When Cs2Rb2BeAsP (R3m) (+2.25% biaxial strain in the (0001) plane) is calculated with PBEsol, the minimum optical phonon frequency ω_min at the Γ point (imaginary modes negative) is 29.14 cm-1.
When NbTi2C2 (R-3m) is calculated with PET-OMAD-S (machine-learned potential), the minimum optical phonon frequency ω_min at the Γ point (imaginary modes negative) is 178.4 cm-1.
When titanium(IV) telluride (P6_3mc) is calculated with LDA, the minimum optical phonon frequency ω_min at the Γ point (imaginary modes negative) is 22.21 cm-1.
We ran PBEsol on PdIn (Pm-3m) (+1.6% uniaxial strain along [110], other dimensions held) and found that its minimum optical phonon frequency ω_min at the Γ point (imaginary modes negative) is 131.8 cm-1.
When ZrSSe (P-3m1) (on the lattice of PtSSe) is calculated with r²SCAN+D3(BJ), the minimum optical phonon frequency ω_min at the Γ point (imaginary modes negative) is 65.66 cm-1.
We ran r2SCAN on LaLu2Cu (P4mm) and found that its minimum optical phonon frequency ω_min at the Γ point (imaginary modes negative) is 60.48 cm-1.
When Sr2TaNO3 (Cmcm) is calculated with r2SCAN, the minimum optical phonon frequency ω_min at the Γ point (imaginary modes negative) is -62.16 cm-1, the relative permittivity εr (electronic contribution, averaged over directions) is 5.049 and the static refractive index n(0) averaged over directions is 2.247.
When RuRh3Al4 (Pmmm) is calculated with PBEsol, the minimum optical phonon frequency ω_min at the Γ point (imaginary modes negative) is 123.6 cm-1, the electron-phonon coupling constant λ is 0.064 and the electron MFP at 300 K is 62.62 nm.
When Rb3ZnF6 (P-1) (in the unit cell of K3ZnF6) is calculated with PBEsol, the minimum optical phonon frequency ω_min at the Γ point (imaginary modes negative) is 45.62 cm-1.
We ran r2SCAN on RbHgInBr6 (P312) (in the unit cell of CsHgInBr6) and found that its minimum optical phonon frequency ω_min at the Γ point (imaginary modes negative) is 30.37 cm-1, its relative permittivity εr (electronic contribution, averaged over directions) is 3.074 and its static refractive index n(0) averaged over directions is 1.753.
We ran r2SCAN on LaBiO4 (C2/c) and found that its minimum optical phonon frequency ω_min at the Γ point (imaginary modes negative) is 92.54 cm-1, its relative permittivity εr (electronic contribution, averaged over directions) is 5.040 and its static refractive index n(0) averaged over directions is 2.245.
When ZrPb2S5Se (P3m1) (in the unit cell of ZrSn2S5Se) is calculated with HSE06+D3(BJ), the minimum optical phonon frequency ω_min at the Γ point (imaginary modes negative) is 22.74 cm-1.
We ran SOGGA11 on Mg2SeTe (R-3m) (uniaxial strain ∥ [1-100]: -0.5%) and found that its minimum optical phonon frequency ω_min at the Γ point (imaginary modes negative) is 88.07 cm-1.
We ran PBEsol on HfSc2Ru3 (P4/mmm) and found that its minimum optical phonon frequency ω_min at the Γ point (imaginary modes negative) is 78.54 cm-1, its c-axis ρe-ph at 300 K is 5.871 uOhm cm and its electron MFP at 300 K is 16.68 nm.
When SrCaSc4O8 (F-43m) ((110)-plane biaxial strain: +0.75%) is calculated with PBEsol, the minimum optical phonon frequency ω_min at the Γ point (imaginary modes negative) is 151.8 cm-1.
When Y2CoGe (Amm2) is calculated with PBEsol, the minimum optical phonon frequency ω_min at the Γ point (imaginary modes negative) is 104.0 cm-1.